Calculated properties

When MgZn2Se3 [Imm2] is calculated with HSE06 hybrid DFT, the computed band-gap energy is 2.72 eV.